Computed values

Compound  Symmetry  System  Theory  Remark  Result
α-cristobalite SiO2(101) surface with 4.9 single silanol groups per nm²  -  band of the Si-O stretch of OH bonded to Si (mixed with the bend of OH bonded to Si; motion of the slab's own bonds; the lower in wavenumber of 2 such; one mode per cell) at the reacting site after the step Zr-O-H* + HfCl4 → Zr-O-HfCl3* + HCl (earlier: ZrCl4 binds at O-H and loses Cl as HCl, then H2O replaces the grafted group's Cl with OH, releasing HCl (three times)), 1.6 nm² surface cell  r2SCAN+rVV10  such values missed their lab check in r2SCAN+rVV10; the product may have lower forms  harmonic frequency ω 911 1/cm
clean (0001) surface of ruthenium  -  band of the skeletal bend at CH bonded to two C and Ru (mixed with the skeletal bend at CH bonded to two C and two Ru; antisymmetric Ru-C stretch of CH bonded to two C and Ru; the 4th highest in wavenumber of 4 such; one mode per cell) at the reacting site after the step RuCp2 → C10H9Ru* + H* (RuCp2 dissociates at a C-H bond of a ring), 1.0 nm² surface cell  rev-vdW-DF2  such values missed their lab check in r2SCAN+rVV10; the product may have lower forms  harmonic frequency ω 546 1/cm
bare (0001) facet of β-phase Si3N4  -  band of the C-C stretch of CH3 bonded to C (mixed with the N-C stretch of CH3 bonded to N; the 2nd highest in wavenumber of 3 such; 2 modes per cell) at the reacting site after the step Hf(NEtMe)4 → Hf(NEtMe)3* + NEtMe*, 1.5 nm² surface cell  rev-vdW-DF2  such values missed their lab check in r2SCAN+rVV10; the product may have lower forms  intensity-weighted band centre (harmonic) 975 1/cm
uncovered InP(110)  -  band of the antisymmetric C-H stretch of CH3 bonded to Si (6 modes per cell) at the reacting site after the step SiMe3(NMe2) → SiMe3* + NMe2*, 1.5 nm² surface cell  PBEsol  the product may have lower forms  intensity-weighted band centre (harmonic) 3025 1/cm
amorphous InGaZnO4 slab bearing 6.9 OH per square nanometer of surface  -  gain peak (mostly the O-H stretch of OH bonded to Ga and In) in the infrared difference spectrum (after less before, reacting groups only, field normal to the surface, 20 cm-1 line width) of the step O-SiH2(NEt2)* + H2O → O-SiH2(OH)* + HNEt2 (earlier: SiH2(NEt2)2 binds at O-H and loses NEt2 as HNEt2), 1.2 nm² surface cell  r2SCAN+rVV10  such values missed their lab check in r2SCAN+rVV10; one small patch, and a learned potential made the glass; the product may have lower forms  harmonic frequency ω 3804 1/cm
alpha-Ge  -  defect pair of a C substitutional and interstitial F (C_Ge–F_i), at the measured lattice, charge +1, Cs symmetry, local vibrational mode: the 3rd highest of 4, mainly a stretch of Ge-F  RPBE  -  harmonic wavenumber for a supercell of 64 lattice sites with single-k-point sampling 462 1/cm
otherwise H-covered Si(110)  -  band of the bend of SiH bonded to Ge and two Si (2 modes per cell) at the reacting site before the step Br* + H* → HBr(g) (at two bonded surface atoms (Ge-Br and Ge-H)), 1.3 nm² cell  rev-vdW-DF2  -  intensity-weighted band centre (harmonic) 601 1/cm
HfO2  Pca21  F on O's site next to Si on Hf's site, charge +1, at a 3-fold site of O, C1 symmetry, local vibrational mode: the highest of 3  RPBE at r2SCAN's lattice  its lab check passed, but had no case like this  harmonic frequency ω 971 1/cm
wurtzite GaN  P63mc  B on Ga's site next to Fe on Ga's site, charge 0, C1 symmetry, local vibrational mode: the highest of 7  HSE06 at r2SCAN's lattice  may lie within the host's longitudinal optical band  harmonic frequency ω 778 1/cm
NH2/H-terminated AlN(10-10) (one NH2 on each surface Al, one H on each surface N)  -  band of the Al-N stretch of NH2 bonded to Al (mixed with the motion of the slab's own bonds; the lower in wavenumber of 2 such; 5 modes per cell) at the reacting site before the step N-H* + MoO2Cl2 → N-MoO2Cl* + HCl, 0.9 nm² surface cell  PBEsol  -  intensity-weighted band centre (harmonic) 696 1/cm
4H-CSi  -  defect pair of an O dopant on a C site and an O dopant on a C site (O_C–O_C), 4H polytype, charge -1, C1 symmetry, local vibrational mode: the only one found about its light atoms, in a phonon gap  RPBE at r2SCAN's lattice  its lab check passed, but had no case like this  harmonic frequency ω 679 1/cm
zinc blende CdTe  -  F dopant on a Te site (F_Te), charge -1, C2v symmetry, local vibrational mode: the 2nd highest of 2  PBEsol at r2SCAN's lattice  may lie within the host's longitudinal optical band  harmonic wavenumber for a supercell of 64 lattice sites with single-k-point sampling 158 1/cm
hydroxylated α-Al2O3(0001), with 15.3 bridging OH per nm²  -  band of the symmetric C-H stretch of CH3 bonded to Al (5 modes per cell) at the reacting site after the step O-SiMe3* + Al2Me6 → O-Al2Me5* + SiMe4 (earlier: SiMe3(NMe2) binds at O-H and loses NMe2 as HNMe2), 1.4 nm² cell  PBEsol  such values missed their lab check in r2SCAN+rVV10; the product may have lower forms  intensity-weighted band centre (harmonic) 2911 1/cm
bare Mo(110)  -  gain peak (mostly the C-H stretch of CH bonded to two C and O) in the infrared difference spectrum (after less before, reacting groups only, field normal to the surface, 20 cm-1 line width) of the step AlMe2(OiPr) → AlMe(OiPr)* + Me*, 1.1 nm² cell  r2SCAN+rVV10  such values missed their lab check in r2SCAN+rVV10; the product may have lower forms  harmonic frequency ω 2768 1/cm